DFT results

HISS run on an As dangling bond (backed by two Ga and one Al) with added OH near the interface of Al2O3 on As-terminated GaAs(001), 1.0 Å into the GaAs from interface 2, the lower As-terminated (001) face of GaAs against Al2O3 (remark: one site in one model; shallow levels aren't counted; a lower structure may be missing; the passivant also bonds to other atoms) finished: charge state stable throughout the band gap of GaAs = 0.00 e